| formula | space group | functional | remark | E_mix (ref. Pb2ZrTiO6 and Pb2HfTiO6, both P4mm) [meV atom⁻¹] |
|---|---|---|---|---|
| HfO12Pb4Ti2Zr | I4mm, tetragonal | HSE06 | doubtful: it includes the strain energy of another functional's geometry | 0.239 |